compound  symmetry  system  method  theoretical E<sub>gap</sub> [eV]  experiment
rhombohedral CsBiF<sub>6</sub> (caesium hexafluorobismuthate)  R-3  (11-20) surface, slab thickness = 12.0 Å  GGA-PBE  3.0  -
(0 0 1) tetragonal ordered K<sub>0.8</sub>Na<sub>0.2</sub>Cl surface  I4/m  slab thickness = 9.2 Å  HSE06@PBE  6.2  -
triclinic ScGa<sub>3</sub>O<sub>6</sub>  P1  -  HSE03  4.0  -
hexagonal Li<sub>2</sub>MgPb  P6<sub>3</sub>/mmc  -  HSEsol  0.0  -
(11-20) rhombohedral Li<sub>2</sub>CdZnP<sub>2</sub> surface  R3m  slab thickness = 4.2 Å  PBE0@PBE  2.8  -
monoclinic ordered W<sub>0.5</sub>Mo<sub>0.5</sub>O<sub>3</sub>  Pm  -  rev-vdW-DF2  1.4  -
(11-20) trigonal ordered Mg<sub>0.5</sub>Cd<sub>0.5</sub>Se surface  P3m1  slab thickness = 6.4 Å  HSE06@PBE  3.0  -
trigonal ordered Mg<sub>0.5</sub>Zn<sub>0.5</sub>O  P3m1  -  HSE03  3.1  Mg0.5Zn0.5O (alloy): band gap = 4.5 eV (film)
orthorhombic Ga<sub>2</sub>AlSb<sub>3</sub>  Imm2  -  GGA-PBEsol  0.4  -
(11-20) trigonal NiCuAl surface  P3m1  slab thickness = 8.0 Å  GGA-PBEsol  0.0  -
HfSn<sub>3</sub>Se<sub>8</sub>  -  2D form  HSE06@PBE  0.9  -
(11-20) trigonal ordered In<sub>0.5</sub>Ga<sub>0.5</sub>Sb surface  P3m1  slab thickness = 4.5 Å  GGA-PBE  1.3  bulk In0.5Ga0.5Sb (alloy, F-43m): band gap = 0.43 eV